Simulation summary

At the DFT (PBEsol) level, F6 Na1 Sb1 (Fm-3m) (+3% uniaxial strain along [111], other dimensions held) shows an average electron effective mass of 0.88 mₑ.
At the revPBE level, rhombohedral GeTe (+1% biaxial strain in the (0001) plane) shows an average electron effective mass of 0.27 mₑ.
At the DFT (PBEsol) level, HgAl2S4 (Fd-3m) shows an average electron effective mass of 0.13 mₑ.
According to DFT (r2SCAN), Na3As-type Na3Sb (-1% biaxial strain in the (0001) plane) has an average electron effective mass of 0.12 mₑ.
According to DFT (PBE), B1 MgSe (-1.5% uniaxial strain along [110]) (remark: doubtful) has an average electron effective mass of 0.29 mₑ.
According to DFT (PBEsol), B1 Ga1 N1 P1 (P3m1) (-3% biaxial strain in the (0001) plane) has an average electron effective mass of 0.24 mₑ.
According to DFT (PBE), antifluorite Li2Se has an average electron effective mass of 0.38 mₑ.
At the DFT (PBEsol) level, rutile SnO2 (+1.5% biaxial strain in the (001) plane, other dimensions held) shows an average electron effective mass of 0.16 mₑ. Experiment gives unstrained SnO2 (P42/mnm) an electron mass of 0.3 m_e (density-of-states).
At the DFT (PBEsol) level, AgScO2 (P63/mmc) shows an average electron effective mass of 0.58 mₑ.
At the DFT (r2SCAN) level, Tl2CdCl4 (I4/mmm) shows an average electron effective mass of 0.40 mₑ.
At the DFT (PBEsol) level, Al1 B1 P1 Sb1 (P3m1) shows an average electron effective mass of 0.26 mₑ.
At the DFT (PBEsol) level, I1 In1 (Cmcm) (at 3 GPa) shows an average electron effective mass of 0.14 mₑ.